Calculated properties

| formula | case | functional | remark | Cl-Zr distance at the transition state (a bond that the reaction forms) [Å] | Si-O distance at the transition state (a bond that the reaction forms) [Å] | Si-Cl distance at the transition state (a bond that the reaction breaks) [Å] | lower bound on the transition state's imaginary frequency [cm-1] |
|---|---|---|---|---|---|---|---|
| m-ZrO2(-111) (clean) | reaction SiCl3* → SiCl2* + Cl* (further dissociation; following Si2Cl6 → SiCl3* + SiCl3*; the grafted Si is bonded to one O of the surface; SiCl3 = trichlorosilyl), 1.33 nm² cell | r²SCAN+rVV10 | the saddle covers only part of the step | 4.30 | 2.14 | 2.13 | 190 |